First-principles data

r2SCAN+rVV10 predicts that Ga5BN6 (P-62m) has a bulk modulus B_0 of 111 GPa.
HSE06 gives Ca4Po3Te (Pm-3m) (remark: doubtful: the differences between the cells may be largely numerical noise or rounding) a bulk modulus B_0 of 39 GPa.
MACE-MPA-0 (machine-learned potential) gives Hf2Ir2CoNiAlGa (I2_12_12_1) (remark: doubtful: it relaxed to a cell whose proportions differ from the given one's by over 8%) a bulk modulus B_0 of 198 GPa.
r2SCAN gives AuAlSe2 (C2/m) a bulk modulus B_0 of 69 GPa.
EAM (force field) gives Co3PtCu8Al2 (Pm) a bulk modulus B_0 of 122 GPa.
SevenNet-0 (machine-learned potential) predicts that Ga2GeSe (I-42d) has a bulk modulus B_0 of 37 GPa.
PET-OMAD-S (machine-learned potential) predicts that Ti4CuGa5 (P4/m) has a bulk modulus B_0 of 114 GPa.
MACE-MPA-0 (machine-learned potential) predicts that Sr2CuO2ClBr (I4mm) has a bulk modulus B_0 of 49 GPa.
PBEsol gives Sr3AsSb (Pmmn) a bulk modulus B_0 of 35 GPa.
MACE-MPA-0+D3(BJ) (machine-learned potential) predicts that Mo5Se9Te (Cm) has a bulk modulus B_0 of 54 GPa.
PBEsol gives ZrInSn (Cmcm) a bulk modulus B_0 of 94 GPa.
PBEsol predicts that Nb5Ru6Pt (Immm) has a bulk modulus B_0 of 261 GPa.
PBEsol gives Y4CS3 (I4/mmm) a bulk modulus B_0 of 106 GPa.
PBEsol gives Sc6Sb5Te (C2/m) a bulk modulus B_0 of 72 GPa.
PET-MAD-S 1.6 (machine-learned potential) gives Ag4Sc4CdIn3Al4 (Immm) a bulk modulus B_0 of 76 GPa.
PET-MAD-S 1.6 (machine-learned potential) predicts that CaScSe2 (R-3m) has a bulk modulus B_0 of 67 GPa.